First-principles data

We ran PBEsol on HSE06 geometries on a pair made of an interstitial Na atom and a Zr-on-Si substitution in low quartz (silicon(IV) oxide) (charge 0, spin 1/2, about C1 symmetry, nucleus: Zr with 4 O at 1.97 to 2.06 Å, part of the defect and with the most spin) (remark: hardly checked against measurements for such a metal; this charge is never the stable one; much of the isotropic part may be the PAW potential's error; the isotropic part is numerically unsure by about 3 MHz; the orbital term is left out, and may be large; the isotropic part lacks core polarization) and found that its ⁹¹Zr isotropic hyperfine coupling constant is -228 MHz.
When an S atom (bonded to O and Cl, and to O of the surface; accepting an H bond from O) of intact adsorbed SOCl2 on hydroxyl-covered monoclinic HfO$_{2}$($\bar{1}$11) with OH densities of 2.3 nm⁻² (terminal) and 2.3 nm⁻² (bridging) (coverage 0.76 per nm²) is calculated with HSE06 ΔSCF on r2SCAN+rVV10 geometries (remark: not checked against measurements; partly dissociated, with a bond stretched by over 18%; at best metastable, as a reacted form is lower; less sure, as electrons probably drifted into a level that the hole pulls down), the S 2p3/2 BE relative to that of S coordinated to O and 2 Cl in SOCl$_{2}$ vapor is -2.26 eV.
When a vanadium-on-C substitution in beta-carborundum (in the growth that favours it most, with chemical potentials relative to the elements of -1.01 eV for V and -0.4 eV for C) is calculated with r2SCAN with HSE06 band edges (remark: an unsure finite-size correction; not checked against measurements), the formation energy at the VBM for charge state +4 is 4.06 eV.
When Ge on Ga's site next to Zn on Ga's site in β-Ga2O3 (space group C2/m) (charge +1, spin 1/2, on the Ga site with 4 O at a mean 1.84 Å and the Ga site with 4 O at a mean 1.84 Å, about C1 symmetry, nucleus: Ga with 4 O at 1.81 to 1.91 Å, 1.91 Å from the atom with the most spin) is calculated with DD-PBE0 on HSE06 geometries, the C$_{Q}$(⁶⁹Ga) is 30.4 MHz and the atomic spin population (Voronoi partitioning) is -0.006 electrons.
When one Zr atom filling a monovacancy 3.0 Å beneath the Ru(10$\bar{1}$0) surface is calculated with BEEF-vdW on rescaled rev-vdW-DF2 geometries (remark: the same calculation in rev-vdW-DF2 missed its lab check on pure metals), the substitutional formation energy E$_{form}$ (Zr supplied by solid zirconium, Ru removed to solid ruthenium) is -0.73 eV and the seg. energy (ref. like site at depth 4.6 Å, negative favors this site) is -0.25 eV.
We ran r2SCAN on HSE06 geometries on a pair made of an Y-on-Ge substitution and a P-on-Ge substitution in α-quartz germanium(IV) oxide (space group P3$_{1}$21, No. 152) (charge +1, spin 1/2, about C1 symmetry, nucleus: Ge with 4 O at 1.74 Å, 3.68 Å from the atom with the most spin) (remark: a lower, rearranged state exists) and found that its ⁷³Ge quadrupolar coupling constant is 10.6 MHz and its atomic spin population (Voronoi partitioning) is 0.000 electrons.
When C on Ge's site next to S on Ge's site in diamond-cubic Ge (space group Fd-3m) (at the measured lattice, charge +1, spin 1/2, about C3v symmetry, nucleus: Ge with 4 Ge at 2.45 Å, 7.49 Å from the atom with the most spin, mean of 3 alike) is calculated with DD-PBE0 on HSE06 geometries (remark: the isotropic part lacks core polarization), the isotropic hyperfine coupling A$_{iso}$ of the ⁷³Ge nucleus is -1.22 MHz and the uniaxial part (A∥ − A$_{iso}$)/2 of the Ge-73 hyperfine tensor is -0.44 MHz.
When a C vacancy near the interface of SiO2 on the polar faces of 4H-SiC (model 3) (6.4 Å into the 4H-SiC from interface 1, the Si face, (0001), of 4H-SiC against SiO2, at a site bonded to 4 Si) is calculated with hybrid DFT (HSE06) (remark: one site in one model; this method missed its lab check), the effective Hubbard correlation energy U of the defect at charge +1 is 0.08 eV, the effective Hubbard correlation energy U of the defect at charge 0 is 1.11 eV and the effective Hubbard correlation energy U of the defect at charge -1 is 0.12 eV.
When gaseous Mo(tBu)Cl5 (name: (tert-butyl)pentachloromolybdenum) is calculated with G0W0@ωB97X-D3(BJ)//ωB97X-D3(BJ) (remark: not checked against measurements), the ionization energy of occupied level 25, counted from the highest, degenerate levels grouped is 26.2 eV.
We ran r2SCAN ΔSCF on r2SCAN+rVV10 geometries on an I atom (bonded to Ti, and to 2 Ir of the surface; one of 2 alike) of intact adsorbed TiI4 on bare Ir(111) (coverage 0.98 per nm²) (remark: not checked against measurements; partly dissociated, with a bond stretched by over 18%; at best metastable, as a reacted form is lower) and found that its core-level I 3d5/2 binding-energy shift (relative to I bonded to Ti in gaseous titanium tetraiodide, after adding the adsorbate-free surface's work function) is -0.93 eV, its initial-state part of the I 3d5/2 shift (relative to I bonded to Ti in gaseous titanium tetraiodide, after adding the adsorbate-free surface's work function) is 1.65 eV and its final-state (screening) part of the I 3d5/2 shift (relative to I bonded to Ti in gaseous titanium tetraiodide, after adding the adsorbate-free surface's work function) is -2.58 eV.
When the etch step (*Si)2(*SiF)SiF + HF(g) → (*Si)2SiF2 + *SiHF (HF breaking the Si-Si dimer bond) on Si(100) 2×1 with both atoms of every dimer bearing one F (1.18 nm² cell) is calculated with transition-state theory on ωB97M-V//r2SCAN+rVV10 (remark: r2SCAN+rVV10 missed its lab check on barriers), the log10 of the kinetic constant in s⁻¹ for the adsorbed molecule passing over the barrier at 25 °C is -14.6, the log10 of the kinetic constant in s⁻¹ for the adsorbed molecule passing over the barrier at 250 °C is -3.0 and the log10 of the kinetic constant in s⁻¹ for the adsorbed molecule passing over the barrier at 600 °C is 3.2.